Computed values

At the r²SCAN level, the (001) surface plane of barium nickel antimonide (BaNiSb) (P2_13) (film 10.2 angstroms in thickness) shows a mean nearest-neighbor separation of 2.628 Å, a separation of the film's two opposite outermost atomic planes of 8.665 Å and a shortest interatomic contact of 2.390 Å. At the optPBE-vdW level, the (110) surface plane of magnesium lead selenide (MgPb4Se5) (C2/m) (film 12.0 angstroms in thickness) shows an ionization potential (IP) of 4.90 eV. According to PET-OMAD-S+D3(BJ) (machine-learned potential), Zr2SSe3 (Pmn21) has a formation energy per atom of -1.40 eV/atom. At the r²SCAN+D3(BJ) level, a two-dimensional crystal of TeSe2 (C2) (thickness 1 layer) shows a hole effective mass mh* harmonically averaged over directions of 0.951 m_e.